Computed values

When SrSbAsO6 (P312) is calculated with r²SCAN (remark: signs depend on the cell's orientation), the electrooptic constant r22 is -0.67 pm/V and the electrooptic constant r41 is 0.02 pm/V.
When Zn3TeSe2 (Cc) is calculated with r2SCAN and r2SCAN+rVV10 (remark: signs depend on the cell's orientation), the electrooptic constant r51 is -1.53 pm/V, the electrooptic constant r13 is -1.50 pm/V, the electrooptic constant r31 is 0.02 pm/V and the electrooptic constant r53 is 0.00 pm/V.